We ran r²SCAN on a neutral Ag-on-Sn antisite (site 1 of 2) in Ag2Sn3Se8 in C2/m (26-atom cell) and found that its calculated gap between filled and empty levels is 0.000 eV.
When ScCuZrSe4 in Imma is calculated with TM, the calculated gap between filled and empty levels is 0.000 eV.
We ran HSE06 on a Mo atom occupying a Sn lattice site in rock-salt SnTe (substitution level 1/16) (remark: doubtful: the moment doesn't fit the electron count, so bands are partly filled on this k-mesh) and found that its calculated gap between filled and empty levels is 0.000 eV, its net spin moment of the cell is 3.75 μB and its largest spin moment on one atom is 3.146 μB.
When C substituting for As (site 2 of 3) in InAl5As6 in P-4m2 (1 in 12) is calculated with DD-RSH-CAM, the calculated gap between filled and empty levels is 0.000 eV.
When As substituting for O (site 1 of 4) in CaGe2O5 in Pbam (1 in 20) is calculated with r2SCAN0, the calculated gap between filled and empty levels is 2.066 eV, the net spin moment of the cell is 1 μB and the largest spin moment on one atom is 0.430 μB.
When a neutral Se vacancy in Pb2SSe in P4/nmm (32-atom cell) is calculated with r²SCAN, the calculated gap between filled and empty levels is 0.000 eV.
We ran HSE06 on neutral Cd on the As site in monoclinic Cd2Sn2AsSb3 in C2 (supercell size: 32 atoms) and found that its calculated gap between filled and empty levels is 0.000 eV.
We ran r2SCAN+D3(BJ) on a P atom occupying a Ti lattice site in cubic TiS2 in Fd-3m (substitution level 1/16) and found that its calculated gap between filled and empty levels is 0.000 eV.
When rhombohedral Pb4SnSSe4 in R3m is calculated with SOGGA, the calculated gap between filled and empty levels is 0.055 eV.
We ran HISS on monoclinic ordered Sn0.4375Ge0.375Si0.1875 in Pm and found that its calculated gap between filled and empty levels is 0.000 eV.
We ran rev-vdW-DF2 on rhombohedral Cd8SSeTe6 in R3m and found that its calculated gap between filled and empty levels is 0.182 eV.
When Sb substituting for Mo in WMoSSe3 in P-6m2 (1 in 6) is calculated with HISS (remark: doubtful: the moment doesn't fit the electron count, so bands are partly filled on this k-mesh), the calculated gap between filled and empty levels is 0.000 eV, the net spin moment of the cell is 0.778 μB and the largest spin moment on one atom is 0.385 μB.